First-principles data

monoclinic InB3O6 [#5] / r2SCAN, harmonic / lowest optical phonon at Γ (negative if imaginary) by r2SCAN 138 cm⁻¹ / highest phonon at Γ without the LO shift by r2SCAN 1527 cm⁻¹ / lowest phonon among the waves that double the cell (negative if imaginary) by r2SCAN 15 cm⁻¹ / most imaginary phonon (negative, or 0 if there is none) by r2SCAN 0 cm⁻¹ / top of the phonon spectrum by r2SCAN 1576 cm⁻¹ / mean phonon frequency by r2SCAN 622 cm⁻¹